[PBEsol+U] TiVSn2O8 (Immm): net magnetic moment μ = 0.1 μB per atom
[MACE-MPA-0 (machine-learned potential)] PbGaAlS₄ (P4/nbm) (remark: without LO-TO splitting): highest optical phonon frequency at Γ = 441 1/cm
[GGA-PBEsol] Pb₃SnSTe₃ (R3m), under uniaxial strain of +1% in the [0001] direction: lowest Γ-point phonon frequency excluding acoustic modes (imaginary reported as negative) = 35.33 1/cm
[LAK] Pb₂Cd₂SSe₃ (R3m): calculated Eg (direct) = 1.446 eV